Simulation summary

| Compound | Symmetry | Theory | Unit cell dimension a [Å] | Cell length b [Å] | Length of lattice vector c [Å] | Crystallographic density Dx [g/cm3] | Average nearest-neighbor distance ⟨dNN⟩ [Å] | avg. distance from Ba to its 7 NNs [Å] |
|---|---|---|---|---|---|---|---|---|
| Ba₂Au₃ | Cmcm | r²SCAN | 4.335 | 29.89 | 4.759 | 9.324 | 3.066 | 3.428 |